EuBi2O4Br (P4/mmm), at 600 K / r2SCAN / median speed (heat carriers along the best direction): 1.9 km/s / median lifetime (heat carriers along the best direction): 6.4 ps
rhombohedral AsP (R-3m), at a temperature of 300 K / r2SCAN+rVV10 / median speed (heat carriers along the best direction): 2.2 km/s / median lifetime (heat carriers along the best direction): 19 ps
rhombohedral NaHoS2 (R-3m), at a temperature of 300 K / r2SCAN / median speed (heat carriers along the best direction): 1.6 km/s / median lifetime (heat carriers along the best direction): 8.6 ps
monoclinic CsGa3S5 (P21/c), at a temperature of 300 K / r2SCAN+rVV10 / median speed (heat carriers along the worst direction): 1.2 km/s / median lifetime (heat carriers along the worst direction): 23 ps